{"formula": "(100) SrNbIr surface", "sg": "P4/nmm", "case": "11.3 Å film", "xc": "MS-PBEl", "D(E) averaged from about 0.2 eV below to about 0.2 eV above EF [states/eV per atom]": 1.036}
{"formula": "Cs₂SrSnGeSe₄", "sg": "Cm", "xc": "DFT-r2SCAN", "energy relative to the composition-weighted average of Cs₂SrSn₂Se₄ and Cs₂SrGe₂Se₄ in their C2/m forms [meV/atom]": -3.612}